Computed values

Compound; Case; Theory; Remark; Result
Cl adatom on Cl-precovered (8.6 per nm²), Al-terminated Al3Ta(110); surface cell area 1.4 nm²; rev-vdW-DF2; "the surface itself rearranges; an adsorbed state may be short-lived; the layer has a lower arrangement that the search missed; may include a further rebuilding of the surface"; shortest bond from adsorbate Cl to surface Al 2.19 Å
WCl5 on amorphous Al2O3 bearing 7.2 nm⁻² F; associative (non-dissociative) adsorption at 0.90 nm⁻²; r²SCAN+rVV10; "partly dissociated, with a bond stretched by over 18%; one small patch, and a learned potential made the glass; the surface is metastable, as it has a lower form; a bond of the surface opens"; "shortest bond from adsorbate Cl to surface Al 2.12 Å; shortest bond from adsorbate W to surface O 1.77 Å; largest change in W-Cl bond length on adsorption 0.497 Å"